r2SCAN+rVV10 predicts that an Y(0001)/β-YF3-type YF$_{3}$(001) stack has a spacing of 1.98 Å. r2SCAN+rVV10 predicts that an Ir(001)/Hf-terminated orthorhombic perovskite-type SrHfO$_{3}$(101) stack has a spacing of 2.09 Å.